DFT results

| formula | symmetry | functional | remark | formation energy per atom [eV/atom] |
|---|---|---|---|---|
| CmPd3 | Pm-3m, cubic | r2SCAN meta-GGA | - | -0.87 |
| FeRu3Al12 | Amm2, orthorhombic | revTPSS | doubtful: it includes the strain energy of another functional's geometry | -0.37 |